compound	method	interface energy E<sub>int</sub> [J m-2]
Nb contact on CdZnTe<sub>2</sub>(110)	r²SCAN	0.714
NbC contact on CdTe(001)	r²SCAN	1.08
NiGe contact on InP(001)	r²SCAN	0.958
Pd on BeTe(110)	r²SCAN	-0.473